First-principles data

DD-r²SCAN run on monoclinic zirconia, zirconium self-interstitial, N↑ − N↓ equivalent to 0 μB at q = +2 and 1 μB at q = +1 (remark: a lower electronic state was found; the host also self-traps holes; such values missed their lab check) finished: emission FWHM at 0 K for hole capture in charge state +1 = 0.47 eV
PW6B95-D3(BJ)//ωB97X-D3(BJ) run on the gas-phase abstraction Ru(MeCp)2 + OH → Ru(cyclo[C(CH2)CHCHCHCH])(MeCp) + H2O (remark: the same calculation in ωB97M-V missed its lab check on transition metals' reaction enthalpies) finished: enthalpy change from reactants to products at 298 K = -104.6 kJ mol⁻¹